DFT results

SiSn (101̄0) (P3̄m1) (14.7 Å film, hydrogen-capped) was studied in SevenNet-l3i5 (machine-learned potential), where its surface energy referenced to the bulk and molecular H₂ equals 0.458 J/m^2.